Simulation summary

- Re5Ga [Cmmm], +3% biaxial strain in the (100) plane: r²SCAN density of states within about 0.2 eV of the Fermi level 0.947 states/eV per atom, energy relative to the unstrained cell 28.88 meV/atom, mean in-plane stress, positive in tension 9.539 GPa
- VMoPd [P4/nmm]: SCAN density of states within about 0.2 eV of the Fermi level 0.850 states/eV per atom
- ScTi3Ag4 [I4mm], on the lattice of Zr3ScAg4: AM05 density of states within about 0.2 eV of the Fermi level 0.816 states/eV per atom
- Ta3W [P2/m]: LDA density of states within about 0.2 eV of the Fermi level 0.968 states/eV per atom, mean Fermi velocity 5.167 10⁵ m/s
- IrRh [P-6m2]: r2SCAN+rVV10 density of states within about 0.2 eV of the Fermi level 1.384 states/eV per atom, mean Fermi velocity 4.375 10⁵ m/s
- alpha-VIr [Cmmm]: LDA density of states within about 0.2 eV of the Fermi level 0.675 states/eV per atom, mean Fermi velocity 2.843 10⁵ m/s
- Ba2CoAuN [P4/mmm], at 3 GPa: r2SCAN+rVV10 density of states within about 0.2 eV of the Fermi level 0.417 states/eV per atom
- AuZn2Al [I-4m2], on the lattice of CuZn2Al: r2SCAN+SOC density of states within about 0.2 eV of the Fermi level 0.295 states/eV per atom, mean Fermi velocity 9.573 10⁵ m/s
- V8Au [I4/mmm]: TM density of states within about 0.2 eV of the Fermi level 1.011 states/eV per atom
- BaMgCu2P2 [P-3m1], +1% biaxial strain in the (11-20) plane, other dimensions held: PBEsol density of states within about 0.2 eV of the Fermi level 0.112 states/eV per atom, energy relative to the unstrained cell 2.066 meV/atom, mean in-plane stress, positive in tension 1.768 GPa
- TiZrMo4 [F-43m]: PBEsol+SOC density of states within about 0.2 eV of the Fermi level 0.588 states/eV per atom
- Ti2V2Au [I4/mmm]: HSE06 density of states within about 0.2 eV of the Fermi level 0.682 states/eV per atom